DFT results

GaCo5B2 (space group Immm) by PBEsol → ΔHf -0.24 eV atom⁻¹
SrNi4In2 (space group I4/mcm) by r2SCAN+rVV10 (remark: doubtful: it includes the strain energy of another functional's geometry) → ΔHf -0.18 eV atom⁻¹